When gaseous CrOCl (name: chlorooxochromium) is calculated with ωB97M-V//ωB97X-D3(BJ), the Cr 3d AO contribution to the excess-electron MO (optimized anion) is 44 %, the O 2p AO contribution to the excess-electron MO (optimized anion) is 43 %, the proportion of the additional electron's orbital in the relaxed negative ion not described by the free atoms' occupied shells is 9 % and the excess-electron orbital RMS radius (optimised anion) is 1.4 angstrom.